DFT results

When CaLa₂Fe₃Ru₃Ge₆ (I4̄m2) is calculated with r2SCAN, the net spin moment is 0.00 μB per atom.
When Cu2Au2TiO4 (P21) is calculated with r2SCAN+U, the net spin moment is 0.01 μB per atom.
When BaMnNbO₅ (P1̄) is calculated with r2SCAN+U (remark: the magnetic order is undecided), the net spin moment is 0.25 μB per atom.
We ran r2SCAN on Ba₃Mn₄Hg₂As₄ (I4/mmm) and found that its net spin moment is 0.00 μB per atom.
We ran r2SCAN on ZrO₂ (Cmcm) and found that its net spin moment is 0.00 μB per atom.
When DyPtAu (P6̄2m) is calculated with r2SCAN (remark: 4f moments left out), the net spin moment is 0.00 μB per atom.
We ran r2SCAN+rVV10 on Y₂FeS₅ (Pnnm) and found that its net spin moment is 0.00 μB per atom.
When ZnGaSnSb₃ (I4̄) is calculated with r2SCAN+rVV10, the net spin moment is 0.00 μB per atom.
When fluorite-type SnO₂ (Fm3̄m) is calculated with r2SCAN+rVV10, the net spin moment is 0.00 μB per atom.
We ran PBEsol on Fe11Ni9Si12 (Amm2) and found that its net spin moment is 0.00 μB per atom.
When Bi₄Fe₃O₁₂ (I4̄3d) is calculated with r2SCAN+U, the net spin moment is 0.00 μB per atom.
When Mn₂GaSi (P4mm) is calculated with r2SCAN, the net spin moment is 0.00 μB per atom.
When Hf5Ti2B2 (Pmn21) is calculated with r2SCAN, the net spin moment is 0.00 μB per atom.
We ran r2SCAN on Ta₁₅MnC₁₆ (Im3̄m) and found that its net spin moment is 0.00 μB per atom.
When millerite (NiS) (R3m) is calculated with r2SCAN+rVV10 (remark: the magnetic order is undecided), the net spin moment is 0.00 μB per atom.
When Zn3InAlN4 (Pca21) is calculated with r2SCAN, the net spin moment is 0.00 μB per atom.